Simulation summary

1. amorphous In-Ga-Zn oxide (In:Ga:Zn = 4:1:1), In atom (bonded to 5 O and 1 H; to 6 O without the defect; 1.90 Å from the defect) at an O vacancy holding one H (charge +1; as H on metal; the missing O was bonded to 2 In and 1 Ga; nearest metals In at 2.0 Å, In at 2.2 Å, Ga at 2.9 Å, In at 3.3 Å and In at 3.9 Å): HSE06 on r²SCAN geometries (remark: such values missed their lab check, which had only other elements; a learned potential made the glass; includes a lasting rearrangement of the glass) nuclear quadrupole interaction constant C_Q(¹¹⁵In) -163 MHz